First-principles data

[DFT-PBEsol] TaCrMo2N4 (P-6m2, no. 187), -1.5% [11-20] uniaxial strain: volume = 9.5 Å³ per atom
[DFT-PBEsol] Bi2FeAlO6 (P4/mmm), at 1.5 GPa: computed band gap = 0.00 eV
[PBE+D3(BJ)] 1T-SnSe2 (P-3m1, no. 164): electron effective mass = 0.26 electron masses; vs measured: electron mass 0.4 m_e (trigonal)
[PBE0] GaAlAsBi (I212121, no. 24), (001) plane strained biaxially by +1% (remark: doubtful: the gap is so narrow that the bands may be crossed or inverted): computed band gap = 0.12 eV
[DFT (r2SCAN)] HfSi7C8 (P3m1, no. 156): computed band gap = 1.20 eV
[r²SCANh] PbPSe3 (P21/c, no. 14) (remark: doubtful: the k-points may have missed a band edge, or a crossing of bands): computed smallest direct gap = 2.674 eV
[DFT-PBEsol] ordered Ge0.5Si0.5O2 (P21, no. 4), (001) plane strained biaxially by +0.75%: lattice constant a = 5.012 Å, lattice constant b = 5.050 Å, lattice constant c = 7.012 Å, density = 3.082 g/cm³, strain normal to the (001) plane = -0.121 %
[DFT-PBEsol] CuGaSn2O6 (Pmm2, no. 25), keeping the CuInSn2O6 lattice: magnetic moment = 0.03 μB per atom
[DFT (r2SCAN)] CaGaGeH (P3m1, no. 156), (0001) in-plane biaxial strain of +2%, no out-of-plane cell relaxation: electron effective mass = 0.22 electron masses
[PET-OMat-S (machine-learned potential)] CoAgAlAs (Pm, no. 6): volume = 15.7 Å³ per atom
[MACE-MPA-0 (machine-learned potential)] Sr2RuSnO6 (P4/mmm, no. 123): bulk modulus = 152 GPa
[MACE-MPA-0 (machine-learned potential)] LiOsSi2O6 (Fm-3m, no. 225): lowest optical phonon at the zone centre (negative if imaginary) = -279.8 cm⁻¹